Calculated properties

Cu2Ga6AsP3Te4 in #42 by PBEsol => calculated band gap 0.2 eV
triclinic BiTaO4, Cr-for-Bi substitution (site 1 of 2), substitution level 1/4 by HSE06 (remark: doubtful: differences from other cells or methods may come from unequal k-meshes, smearings or other settings) => largest spin moment on one atom 2.625 μB
CaNi4O8 in #166, Sb-for-Ni substitution (site 1 of 2), dopant: Sb, 25% by LDA => density of states within about 0.4 eV of the Fermi level 0.253 states/eV per atom, spin polarisation near the Fermi level 37.47 %, net spin moment of the cell 2.978 μB, largest spin moment on one atom 0.680 μB
YCuP in #194, neutral Cu-on-P antisite defect, simulation box of 24 atoms by r2SCAN => mean outward shift of the defect site's first shell of neighbours 0.064 Å, largest shift of a host atom 0.064 Å
ordered Mg2Si0.5Ge0.5O4 in #156 by PBEsol => formation energy -2.6 eV per atom
Fe3Pt2Ni in #12, (100) slab, 12.8 Å thick layer by r²SCAN+rVV10 => work function 5.0 eV
Rh2Zn in #139 by r2SCAN => formation energy -0.2 eV per atom
CsHSe, (100) film, about 10 Å thick (on the ordered crystal's own axes), with Rb for the outermost Cs by HISS+SOC => electron affinity 1.3 eV